Computed values

crystal  space group  case  theory  computed energy gap E$_g$ of the hydrogen-filled host [eV]
ReOs3Ir3  P63/m  element: H  r2SCAN meta-GGA  0.00